DFT results

an Al4La3O7(1 0 3) slab in I4/mmm was studied in DFT-r2SCAN, where its surface energy equals 0.75 J m⁻².